DFT results

Compound  Space group  System  Method  Remark  Result
CH₃ on the nitrogen site in freestanding monolayer h-BN  -  -  rev-vdW-DF2  the same atoms are lower as another defect; one charge is never the lowest in HSE06 (negative U); such values missed their lab check  transition level ε(1+/0) measured from the VBM -1.09 eV; (+1/0) charge transition level relative to the vacuum level -7.07 eV; transition level ε(0/1-) measured from the VBM 5.54 eV; (0/-1) charge transition level relative to the vacuum level -0.43 eV
macedonite (PTO)  -  copper substitutional on titanium (CuTi)  r²SCAN  the spin is unsure  no. of unpaired electrons for defect charge -1 2; no. of unpaired electrons for defect charge -2 1; no. of unpaired electrons for defect charge -3 0.0
Mo  Im-3m  free-standing 1.1 nm thick (100) film, 7 atomic layers, with 10.1 H atoms/nm² adsorbed in an ordered layer on the top face  r²SCAN  not checked against measurements; for the clean film: magnetic here, unlike the bulk, perhaps spuriously  [E(slab + n H) − E(slab) − (n/2) E(H₂)]/n without ZPE -0.72 eV
In-Ga-Zn oxide (amorphous, 4:2:3 metal atomic ratio)  -  O atom (bonded to 1 In and 2 Ga; 3.89 Å from the defect) at interstitial H (charge +1; as a hydroxyl; nearest metals Zn at 2.5 Å, Zn at 2.5 Å, In at 2.5 Å, Ga at 2.8 Å and Ga at 2.8 Å)  HSE06 on r2SCAN geometries  such values missed their lab check; a learned potential made the glass  ¹⁷O quadrupolar coupling constant C_Q 4.77 MHz
a single Ru adatom on Cu(111) with Sn in a quarter of its top layer  -  -  transition-state theory on PBEsol with r2SCAN+rVV10's prefactor  not checked against measurements; functionals disagree on its spin; the added element's arrangement is assumed; the prefactor is assumed, and may be tenfold off  single-path rate of place exchange between adatom and surface atom at 25 °C 3.3e-06 s⁻¹; single-path rate of place exchange between adatom and surface atom at 100 °C 0.013 s⁻¹; single-path rate of place exchange between adatom and surface atom at 250 °C 160 s⁻¹; single-path rate of place exchange between adatom and surface atom at 400 °C 29000 s⁻¹
otherwise adsorbate-free Ge(001)-(2×1)  -  reaction Cl* + H* → HCl(g) (recombinative desorption) at neighbouring atoms of two dimers in one row (Ge-Cl and Si-H), cell cross-section 2.56 nm² parallel to the surface  rev-vdW-DF2//r2SCAN+rVV10  not checked against measurements  reaction energy to the separated products 1.83 eV
gas-phase dissociative ionization e⁻ + pyrrole → C4H4N (SMILES C1=C[N]C=C1) + H⁺ + 2 e⁻  -  -  ωB97M-V//ωB97X-D3(BJ)  -  0 K thermochemical limit for the reaction 17.49 eV
polar orthorhombic (Pca21) ZrO2 with N on 3.12% of the anion sites and F on 3.12% of the anion sites  -  relaxed lattice, Zr₃₂O₆₀N₂F₂ simulation cell  HSE  not checked against measurements  mean optical dielectric constant 4.71
InGaZnO4  P2/m  interstitial F, with its cations ordered, in its lowest form at each charge  DD-r2SCAN  the supercell may bias an open shell's anisotropy; not checked against measurements  minimum principal component of the elastic dipole tensor for q = 0 (positive = expansive) 7.8 eV; intermediate eigenvalue of the elastic dipole tensor in charge state 0 (positive for lattice expansion) 14.3 eV; largest eigenvalue of the defect force-dipole tensor at charge 0 (positive when the defect expands the lattice) 15.6 eV
wurtzite AlN with Sc on 33.3% of the cation sites, with the dopants filling whole columns along c  -  stress-free, Al32Sc16N48 cell  DFT-LDA  -  longitudinal wave velocity along the c axis at constant electric displacement 8.77 km/s
gas-phase silylation reaction GaF₃ + SiH₄ → Ga(SiH₃)F₂ + HF  -  -  ωB97X-D3(BJ)  -  entropy change of the reaction at 298 K and 1 bar 27.4 J/(mol K); ΔZPE of reaction 2.2 kJ/mol
the aqueous cleavage of the Sn-O bond of Sn(CH3)(OH)2-OSn(OH)2CH3 (a cluster model of a tin-oxo resist) by two HF  -  3 further explicit waters, etchant at 1 mol/L, its parts already together, a path on which the metal first binds the new group  PBE0-D3(BJ)/SMD//B3LYP-D4  this method missed its lab check; in ωB97M-V/SMD it lies below a neighboring minimum, so is no barrier from that side; includes the metal's uptake of water; the metal may hold too few waters; forms with a further bridge, which can be much lower, were left out  ΔG(TS2, 2 H transfers) vs. separated reactants at 25 °C -28.9 kJ/mol
SiH2(NHtBu)2 adsorbed on bare Ru(0001)  -  coverage 0.63 per nm², reacted: split into SiC8H21N2 (on Ru) and H (on Ru), 1 Si-H bond opened  vdW-DF2  the same calculation in r2SCAN+rVV10 missed its lab check; other products may be lower  reactive adsorption energy E_ads vs. gas-phase adsorbate (more negative = stronger binding) -2.22 eV
CH₃N(CH₂)CHCHN(CH₂)CH₃* ⟶ CH₃N(CH₂)CHCN(CH₂)CH₃* + H* at the Ni-terminated (100) facet of δ-phase Ni₂Si (lattice constants b < a < c)  -  -  harmonic transition-state theory on r2SCAN+rVV10//rev-vdW-DF2  the same calculation in rev-vdW-DF2 missed its lab check on barriers  log10 k_fwd (s⁻¹) at 200 °C 0.5; log10 k_fwd (s⁻¹) at 300 °C 2.8; log10 k_fwd (s⁻¹) at 400 °C 4.5; log10 k_b (s⁻¹ per site, unit coverages) at 300 °C 9.5
H-covered Si(001)-2×1 with unrebonded SB steps  -  reaction SiCl2(g) + H* → SiHCl2* (insertion in a surface bond) at a surface Si atom at a step's edge, 4.73 nm² cell  r2SCAN+rVV10  not checked against measurements  activation energy with respect to the adsorbed reactant 0.53 eV; transition-state energy relative to the separated reactants 0.01 eV; energy barrier of the reverse step 1.76 eV; max(E_j − E_i) over all states i and later states j of the reaction path 0.53 eV
OH-terminated amorphous Al₂O₃ (7.2 OH nm⁻²)  -  band of the bend of OH bonded to Al (one mode per cell) at the reacting site before the step O-H* + SiMe3(NMe2) → O-SiMe3* + HNMe2, cell covering 1.1 square nanometres  GGA-PBEsol  such values missed their lab check in r2SCAN+rVV10; one small patch, and a learned potential made the glass  ν̃_harm 668 cm^-1
interstitial hydrogen in amorphous In₂O₃  -  structure 4, 180 atoms per cell  HSE06 (relaxed in HSE06) + transition-state theory with r2SCAN prefactors  a learned potential made the glass; the activation energy is too high, to judge by measurements  diffusion activation energy of the defect (charge state +1, 100–400 °C) 1.26 eV; log10 of the Arrhenius prefactor of the diffusivity in cm²/s for charge +1 between 100 and 400 °C -1.1
amorphous indium gallium oxide with an atomic In:Ga ratio of 1:2  -  metal with a share of the trapped electrons at an O vacancy (charge 0)  LAK on r2SCAN geometries  such values missed their lab check, which had only other elements; a learned potential made the glass; some sites include a lasting rearrangement of the glass  unsigned ¹¹⁵In QCC (C_Q), avg. of 8 In sites 329 MHz; magnitude of the ¹¹⁵In NQCC C_Q, lowest of 8 In-occupied sites 113 MHz; magnitude of the ¹¹⁵In NQCC C_Q, highest of 8 In-occupied sites 493 MHz; standard deviation (1σ) of the magnitude of the ¹¹⁵In quadrupolar coupling constant C_Q over 8 In sites 124 MHz; ¹¹⁵In C_Q magnitude (mean of the 3 sites with 3 O neighbors) 406 MHz; ¹¹⁵In C_Q magnitude (mean of the 4 sites with 4 O neighbors) 285 MHz
the reaction Al(CH3)F* → Al(CH3)* + F* on Al-terminated RuAl(100)  -  -  harmonic transition-state theory on rev-vdW-DF2  this method missed its lab check on barriers  log10 k_fwd (s⁻¹) at 200 °C 3.8; log10 k_fwd (s⁻¹) at 300 °C 5.3; log10 k_fwd (s⁻¹) at 400 °C 6.4; log10 k_b (s⁻¹ per site, unit coverages) at 300 °C 10.7
hydroxylated monoclinic HfO₂(-111) slab carrying 2.3 bridging and 2.3 terminal OH groups per square nanometer  -  band of the antisymmetric C-H stretch of CH3 bonded to O (6 modes per cell) at the reacting site after the step O-H* + Hf(OMe)4 → O-Hf(OMe)3* + MeOH, cell covering 1.3 square nanometres  r2SCAN+rVV10  not checked against measurements; the product may have lower forms  IR intensity per cell with the field normal to the surface 17 km/mol
methylated amorphous SiO₂ with 2.8 Si-CH₃/nm² and 1.4 OH/nm² (model of SiOCH)  -  AlCl3 adsorbed, in-plane cell area 1.45 nm², pressure of the gas 10 Pa  transition-state theory on rev-vdW-DF2//r2SCAN+rVV10  not checked against measurements; one patch of a glass that a learned potential made; the slab may have a lower form  log10 θ_eq of the intact molecule at 250 °C, neglecting reactions -1.9
Ge(100)-(2×1), with one H on each dimer atom  -  etch step (*Ge)2(*GeH)GeH + HF(g) + H2O(g) → (*Ge)2GeHF + *GeH2 + H2O(g) (HF breaking the Ge-Ge dimer bond, with H2O as the proton's relay), 1.28 nm² cell  transition-state theory on rev-vdW-DF2//r2SCAN+rVV10  r2SCAN+rVV10 missed its lab check on barriers  base-10 logarithm of the first-order rate constant in s⁻¹ for reaction of the adsorbed reactant at 25 °C -9.4; base-10 logarithm of the first-order rate constant in s⁻¹ for reaction of the adsorbed reactant at 250 °C -0.3; base-10 logarithm of the first-order rate constant in s⁻¹ for reaction of the adsorbed reactant at 600 °C 4.4
amorphous gallium zinc oxide with an atomic Ga:Zn ratio of 2:1  -  Ga atom (bonded to 4 O; 3.20 Å from the defect) at an O vacancy holding one H (charge +1; as H on metal; the missing O was bonded to 3 Ga; nearest metals Ga at 1.8 Å, Ga at 2.0 Å, Ga at 2.3 Å, Zn at 3.2 Å and Ga at 3.3 Å)  r²SCAN  not checked against measurements; a learned potential made the glass; without the cell's charged background, about 0.2 eV higher per unit of positive charge; with the core hole its sign may differ  Ga 1s BE shift (initial state only) vs. mean Ga BE of the defect-free film 0.05 eV; initial-state chemical shift of the Ga 1s XPS binding energy from the same atom's defect-free value 0.03 eV
tetragonal rutile tin dioxide  -  boron substitutional on tin (BSn), charge state -1, off-site B (interstitial–vacancy-like), free-carrier scattering neglected, defect concentration 1×10²⁰ cm⁻³, 300 K, RTA  PBEsol (partly with r2SCAN force constants) + T-matrix and Boltzmann transport  the same calculation in r2SCAN missed its lab check on dopants that give free carriers; the defect's scattering is probably a little low  frequency up to which the spectral thermal conductivity integrates to 50% of κ_lat 2.2 THz; phonon mean free path ℓ at which the normalised accumulated κ is 50% 54 nm
gas-phase ion-pair formation e⁻ + Mg(thd) → Mg⁺ + thd⁻ + e⁻  -  thd: 2,2,6,6-tetramethyl-3,5-heptanedionato  B2GP-PLYP-D3(BJ)//ωB97X-D3(BJ)  not checked against measurements  0 K thermochemical limit for the reaction 8.21 eV
amorphous Si₂N₂O with one added Cu atom  -  ε_F = E_g/2, referenced to the VBM  r2SCAN+rVV10 on r2SCAN geometries  not checked against measurements; a learned potential made the glass; the guest binds to a flaw of the glass in some cells  preferred charge state 1 e
amorphous gallium zinc oxide with an atomic Ga:Zn ratio of 1:1  -  Ga atom (neighbours O at 1.82, 1.83 and 1.85 Å; nearest metal Zn at 3.14 Å; 1.9 Å from the defect) at an O vacancy (charge +1; the missing O was bonded to 2 Ga and 1 Zn; nearest metals Ga at 1.8 Å, Ga at 1.9 Å, Zn at 2.6 Å, Ga at 3.5 Å and Ga at 3.8 Å)  HSE06 on r2SCAN geometries  not checked against measurements; a learned potential made the glass; this method's Ga and In couplings were 30 to 70% too small in two measured radicals; the isotropic part lacks core polarization; this form is never the stable one in HSE06  Ga-69 isotropic HFCC 661 MHz; principal hyperfine parameter A_ii(⁶⁹Ga), smallest by absolute value 616 MHz; intermediate-magnitude principal value of the ⁶⁹Ga hyperfine tensor 619 MHz; ⁶⁹Ga hyperfine tensor eigenvalue of greatest magnitude 749 MHz
the reaction CH3C(CH)CH3* → CH3C(C)CH3* + H* on Al-terminated Al3Ti(110)  -  -  RPBE//rev-vdW-DF2  not checked against measurements  reaction energy with each species adsorbed separately 0.36 eV
Ni(CO)₄ on Al/Ni-terminated NiAl(110) with 22.4 preadsorbed Ni atoms per nm²  -  0.94 nm² of surface per periodic cell  r2SCAN+rVV10//rev-vdW-DF2  the same calculation in rev-vdW-DF2 missed its lab check on clean surfaces; the surface itself rearranges; may include the slab's own magnetism; an adsorbed state may be short-lived; it may split as it lands; it binds differently on the clean surface  ΔΔE_ads vs. clean surface (positive = weaker binding) -2.32 eV
β-silicon nitride  P6₃/m  aluminum substitutional on silicon (AlSi), charge 0, spin 1/2, about Cs symmetry, nucleus: Al with 4 N at 1.81 to 1.91 Å, part of the defect, 1.91 Å from the atom with the most spin  PBEsol on HSE06 geometries  the isotropic part lacks core polarization  isotropic component of the aluminum-27 hyperfine interaction -12.9 MHz; b(²⁷Al) = (A_∥ − A_iso)/2 0.33 MHz
amorphous gallium zinc oxide with an atomic Ga:Zn ratio of 1:2  -  O atom (bonded to 2 Ga and 2 Zn; 3.69 Å from the defect) at an O vacancy holding two H (charge +2; as one H on metal and a hydroxyl; the missing O was bonded to 1 Ga and 3 Zn; nearest metals Ga at 1.9 Å, Zn at 1.9 Å, Zn at 2.1 Å, Zn at 2.8 Å and Zn at 3.3 Å)  HSE06 on r2SCAN geometries  such values missed their lab check; a learned potential made the glass  ¹⁷O quadrupolar coupling constant C_Q 3.90 MHz
Re(0001) with 1.0 F per nm² on its terrace  -  etch step *ReO3 + *F → ReO3F(g) (the Re is an adatom, and takes F from the terrace), 1.05 nm² cell  r2SCAN+rVV10  not checked against measurements  reaction energy to the separated products 3.41 eV